Computed values

DFT-r2SCAN gives UOs3 (#221) a U 6d orbital occupancy per atom of 3.4, a centroid of the occupied U 6d PDOS (E_F = 0) of -3.58 eV, a U 5f orbital occupancy per atom of 2.9, a centroid of the occupied U 5f PDOS (E_F = 0) of -1.60 eV, an Os 5d orbital occupancy per atom of 6.7 and a centroid of the occupied Os 5d PDOS (E_F = 0) of -2.78 eV.

DFT-r2SCAN gives MgPdAl3 (#62) a Pd 4d orbital occupancy per atom of 9.4, a centroid of the occupied Pd 4d PDOS (E_F = 0) of -4.60 eV, an Al 3p orbital occupancy per atom of 2.4 and a centroid of the occupied Al 3p PDOS (E_F = 0) of -3.61 eV.

r2SCAN+rVV10 gives CsPbPSe4 (#11) a Se 4p orbital occupancy per atom of 4.6 and a Se 4p-band center vs. VBM (occupied states) of -1.91 eV.

DFT-r2SCAN gives Mg2ZnTeO6 (#146) an O 2p orbital occupancy per atom of 5.2 and an O 2p-band center vs. VBM (occupied states) of -2.25 eV.

r2SCAN+rVV10 predicts that Cs3Th2PuSe6 (#12) has a Pu 5f orbital occupancy per atom of 5.7, a centroid of the occupied Pu 5f PDOS (E_F = 0) of -0.63 eV, a Se 4p orbital occupancy per atom of 4.7 and a centroid of the occupied Se 4p PDOS (E_F = 0) of -3.94 eV.

DFT-r2SCAN gives Ag8InGa4 (#12) a Ga 4s orbital occupancy per atom of 1.4, a centroid of the occupied Ga 4s PDOS (E_F = 0) of -6.18 eV, a Ga 4p orbital occupancy per atom of 2.4 and a centroid of the occupied Ga 4p PDOS (E_F = 0) of -3.61 eV.

DFT-r2SCAN predicts that La3Ir8Sn (R3m) has a La 5d orbital occupancy per atom of 2.3, a centroid of the occupied La 5d PDOS (E_F = 0) of -3.03 eV, a La 4f orbital occupancy per atom of 0.3, a centroid of the occupied La 4f PDOS (E_F = 0) of -1.84 eV, an Ir 5d orbital occupancy per atom of 7.9 and a centroid of the occupied Ir 5d PDOS (E_F = 0) of -2.62 eV.

r2SCAN+rVV10 predicts that CsMgRuCl6 (#149) has a Cs 5p orbital occupancy per atom of 6.0, a Cs 5p-band center vs. VBM (occupied states) of -7.76 eV, a Ru 4d orbital occupancy per atom of 6.5, a Ru 4d-band center vs. VBM (occupied states) of -2.26 eV, a Cl 3p orbital occupancy per atom of 5.5 and a Cl 3p-band center vs. VBM (occupied states) of -3.29 eV.

DFT-r2SCAN predicts that CaCuAl3 (Pnma) has a Cu 3d orbital occupancy per atom of 9.7, a centroid of the occupied Cu 3d PDOS (E_F = 0) of -4.12 eV, an Al 3p orbital occupancy per atom of 2.5 and a centroid of the occupied Al 3p PDOS (E_F = 0) of -3.20 eV.

r2SCAN+U+rVV10 predicts that ordered Rb1.5K0.5MnCl4 (#164) has a Cl 3p orbital occupancy per atom of 5.7 and a Cl 3p-band center vs. VBM (occupied states) of -1.75 eV.

r2SCAN+rVV10 gives C9H11ClCu2O10 (#63) a Cu 3d orbital occupancy per atom of 9.2, a Cu 3d-band center vs. VBM (occupied states) of -1.96 eV, a H 1s orbital occupancy per atom of 0.4, a H 1s-band center vs. VBM (occupied states) of -7.03 eV, a C 2p orbital occupancy per atom of 2.5 and a C 2p-band center vs. VBM (occupied states) of -5.08 eV.

DFT-r2SCAN predicts that Sc4PdTe (#62) has a Sc 3d orbital occupancy per atom of 1.9, a centroid of the occupied Sc 3d PDOS (E_F = 0) of -1.48 eV, a Pd 4d orbital occupancy per atom of 9.2, a centroid of the occupied Pd 4d PDOS (E_F = 0) of -3.82 eV, a Te 5s orbital occupancy per atom of 1.7 and a centroid of the occupied Te 5s PDOS (E_F = 0) of -12.71 eV.